At the HSE06 hybrid DFT level, a neutral phosphorus vacancy (6-fold site) in monoclinic P2W (36-atom cell, W-rich) (remark: doubtful: it includes the strain energy of another functional's geometry) shows a formation enthalpy of 2.2 eV.
According to r2SCAN-L, neutral antisite selenium on the yttrium sublattice (next to 3 S and 3 Se) in triclinic S3Se2Y6 (space group P-1) (33-atom cell, from the pure elements) (remark: doubtful: it includes the strain energy of another functional's geometry) has a formation enthalpy of 2.2 eV.
According to HSE06 hybrid DFT, monoclinic Ag2Au5Mg (space group C2/m) has a N(E) within ~0.4 eV of EF of 0.237 states/eV per atom.
At the DFT (PBEsol) level, a neutral carbon vacancy (site 2 of 2) in monoclinic C3N4Zr8 (space group C2/m) (30-atom cell, from the pure elements) shows a formation enthalpy of 1.4 eV.
According to HSE06 hybrid DFT, a cadmium dopant on an indium site in tetragonal As2GaIn2Sb (space group I-4m2) (1 in 10) (remark: doubtful: it includes the strain energy of another functional's geometry) has an energy of substitution of 0.8 eV.
At the HSE06 hybrid DFT level, a neutral oxygen vacancy (site 3 of 5) in trigonal AsBO5Pb (space group P31) (24-atom cell) shows a theoretical largest energy gap near the Fermi level of 4.762 eV and a theoretical gap between the highest occupied and lowest unoccupied levels of 4.762 eV.
At the rVV10 level, a bismuth dopant on a tellurium site in trigonal ordered Ga0.5Al0.5Te0.5S0.5 (space group P3m1) (1 in 9) shows an energy of substitution of 1.3 eV.
At the r2SCAN+SOC level, the (110) facet of tetragonal ordered Zr0.8Ti0.2N (space group I4/m) (5.0 Å film) shows an electron work function of 2.6 eV.